Calculated properties

Task: estimate the r²SCAN result for an undercoordinated C site (three Si neighbors, one dangling bond) to which F has been added near the boundary between SiO2 and the polar planes of 4H-SiC (model 3) (0.9 Å inside 4H-SiC from interface 2, SiO2/4H-SiC on the (000-1) C face) (remark: one site in one model; shallow levels aren't counted; a lower structure may be missing; a nearby site is lower; a lower state of another sort isn't counted; includes a wider rearrangement of the stack).
Answer: equilibrium charge state for E_F = E_VBM of 4H-SiC 0.00 e and stable charge state at the CBM of 4H-SiC -2 e